First-principles data

LDA run on InAlPSb (space group R3m), -2% biaxial strain in the (0001) plane (remark: without LO-TO splitting) finished: highest zone-center phonon frequency = 424 cm-1